Computed values

| formula | symmetry | system | functional | remark | result |
|---|---|---|---|---|---|
| Ca4Bi2O | I4/mmm | +1.2% shear strain between [001] and [100] | hybrid DFT (HSE06) | - | computed E_g 1.48 eV |
| Zr6FeSb2 | P-62m | - | r2SCAN-L | - | DOS near E_F (about ±0.2 eV) 1.026 states/eV per atom |
| MnGe2 | P4/mmm | spins ferromagnetic | DFT (LDA) | - | DOS near E_F (about ±0.4 eV) 0.734 states/eV per atom; degree of spin polarisation around E_F -14.04 %; largest atomic spin magnetic moment 0.311 μ_B |
| Mn2Pd4InPb | R-3m | - | DFT (r2SCAN) | - | DOS near E_F (about ±0.2 eV) 0.380 states/eV per atom; degree of spin polarisation around E_F -12.23 %; largest atomic spin magnetic moment 4.319 μ_B |
| Pb2CdSnTe4 | Fmmm | - | DFT (r2SCAN) | - | atomic volume 32.6 Å^3/atom |
| Ni6AlGaSi4 | P6/mmm | - | hybrid DFT (HSE06) | - | DOS near E_F (about ±0.4 eV) 0.246 states/eV per atom; G_Hill 87.36 GPa; Young's modulus (Voigt–Reuss–Hill average) 224.4 GPa; C11 290.3 GPa; C12 120.1 GPa; C13 95.44 GPa |
| Zr4AlCN4 | Imm2 | - | DFT (PBEsol) | - | DOS near E_F (about ±0.2 eV) 0.235 states/eV per atom |
| Cs2HAuBr6 | I4/mmm | - | PET-OMat-S (machine-learned potential) | - | C11 12.01 GPa; C12 11.43 GPa; C13 2.92 GPa; C33 13.66 GPa; C44 -1.54 GPa |
| Hg2Zn5S7 | R3m | - | PET-OMAD-S (machine-learned potential) | without LO-TO splitting | maximum zone-center phonon frequency (no LO-TO splitting) 336 1/cm |
| FrKNaSb | P-3m1 | on the lattice of FrRbNaSb | DFT (PBEsol) | - | bulk elastic modulus 8 GPa |
| Zn2Ge2PAs3 | P1 | - | DFT (PBEsol) | - | atomic volume 21.8 Å^3/atom |
| BaCaTiSe4 | P21/m | - | DFT (r2SCAN) | doubtful | harmonic mean of the directional hole effective masses 1.209 mₑ |
| Nb6CuAsP | P-6 | - | DFT (r2SCAN) | - | lattice constant a 6.998 Å; c 3.498 Å; density 8.135 g/cm³; average nearest-neighbor distance ⟨d_NN⟩ 2.565 Å; shortest Cu–neighbor distance in the first coordination shell 2.515 Å; longest Cu–neighbour distance in the first coordination sphere 2.515 Å |
| Sn2PSe2 | R-3m | +1.6% uniaxial strain along [11-20] | HSE06+D3(BJ) | - | DOS near E_F (about ±0.2 eV) 0.190 states/eV per atom |
| Ru2CoNi4 | Imm2 | - | DFT (r2SCAN) | - | DOS near E_F (about ±0.2 eV) 1.253 states/eV per atom; degree of spin polarisation around E_F -33.14 %; largest atomic spin magnetic moment 1.903 μ_B |
| Mn2SbN | P-6m2 | - | DFT (r2SCAN) | not the ground state | atomic volume 15.0 Å^3/atom |
| Li3NbS2Se2 | Cmm2 | -1.6% biaxial strain in the (100) plane | r2SCANh | - | computed E_g 3.43 eV |
| Ru2PtNiAl4 | P4mm | - | HISS+SOC | - | DOS near E_F (about ±0.2 eV) 0.220 states/eV per atom |
| Ga5AlSb3As3 | P3m1 | - | DFT (PBEsol) | - | lattice constant a 4.178 Å; c 20.46 Å; density 5.183 g/cm³; average nearest-neighbor distance ⟨d_NN⟩ 2.522 Å |
| YBi | Pm-3m | - | DFT (PBEsol) | - | atomic volume 28.2 Å^3/atom |
| Mg4Pt2GaPb | P-6m2 | - | hybrid DFT (HSE06) | - | computed E_g 0.00 eV |
| Sc2Ni9Ga | P4/mmm | +1.2% biaxial strain in the (001) plane | DFT (r2SCAN) | doubtful | atomic volume 12.1 Å^3/atom |
| C4H5NO4Se | P-1 | - | MACE-MPA-0+D3(BJ) (machine-learned potential) | - | bulk elastic modulus 15 GPa |
| RuCo3Ni2 | Amm2 | - | DFT (PBEsol) | - | atomic volume 10.9 Å^3/atom |